Calculated properties

Formula; Symmetry; System; Functional; Remark; Longitudinal acoustic velocity (polycrystalline average) [km/s]; Isotropic aggregate VS [km/s]; θD from the mean sound velocity [K]; lab value
Mn7Fe; Fm-3m; -; MACE-MPA-0 (machine-learned potential); -; 5.067; 2.732; 407.1; -
Ru6Cd5P; Immm; -; DFT (PBEsol); -; 4.572; 2.304; 307.6; -
ZrPt7; Fm-3m; -; PET-OMAD-S (machine-learned potential); -; 4.199; 1.994; 268.2; -
Ta3Ni; Pm-3n; -; DFT (PBEsol); -; 4.766; 2.553; 336.9; -
Mg5MnPt6; Immm; -; DFT (PBEsol); not the ground state; 4.378; 2.351; 315.8; -
NbMoCo4; F-43m; -; MACE-MPA-0 (machine-learned potential); -; 5.655; 2.686; 388.7; -
MgCa; Pm-3m; -; HSE12+SOC; -; 5.229; 3.008; 314.2; -
V6NiP; P-3; -; DFT (PBEsol); -; 7.347; 4.003; 578.8; -
Li3AsSe4; P-43m; -; BEEF-vdW; -; 3.620; 2.015; 229.8; -
MnZn; P4/mmm; on the lattice of MnAl; r2SCAN meta-GGA; -; 4.131; 2.819; 384.8; -
TbPt4Au; F-43m; -; PET-OMat-S (machine-learned potential); -; 3.806; 1.845; 235.3; -
cubic mercury telluride; F-43m; -; DFT (PBEsol); -; 2.787; 1.348; 138.5; longitudinal speed of sound 2.76 km/s (298 K), Debye temperature 147.5 K
V3PdN; Pm-3m; -; MACE-MPA-0 (machine-learned potential); -; 6.574; 3.317; 481.2; -
TiMo4In; F-43m; same cell size and shape as TiFe4In; PET-OMat-S (machine-learned potential); -; 7.485; 3.287; 464.4; -
MgCd3Po4; P-43m; -; PET-MAD-S 1.6+D3(BJ) (machine-learned potential); -; 2.738; 1.236; 124.5; -
MnFeZn2; I4/mmm; at 3 GPa; r2SCAN meta-GGA; -; 5.329; 2.951; 418.7; -